First-principles data

r2SCAN+rVV10 run on freestanding nanosheet of polar Pmn2_1-phase HfO₂ with (110) faces and 5 cation layers, indexing cell: 3.4 × 5.1 × 3.8 Å, in-plane lattice: relaxed, reference area: as cut, surfaces: bare (remark: not checked against measurements; the film left that phase as it relaxed, and what it became depends on the search) finished: slab energy in excess of the bulk crystal divided by the total area of both surfaces = 1.381 J/m², relative energy with the bulk monoclinic (P21/c) phase set to zero = 512.0 meV per cation, magnitude of the vacuum-level step across the film = 0.00 eV